Simulation summary

CuSeS (Pca2_1, #29), (1 0 0)-oriented surface, 6.0 Å slab; WC (remark: doubtful: it includes the strain energy of another functional's geometry); surface energy: 0.40 J/m²